First-principles data

When LaZr3N4 (Cmmm) is calculated with hybrid DFT (HSE06), the mean density of states in a window of roughly ±0.2 eV centred on E_F is 0.276 states/eV per atom.
We ran PBEsol+SOC on NaErSe2 (R-3m) and found that its mean density of states in a window of roughly ±0.2 eV centred on E_F is 1.336 states/eV per atom, its maximum site-projected spin moment is 2.548 μ_B and its magnitude of the largest atomic orbital magnetic moment is 3.937 μ_B.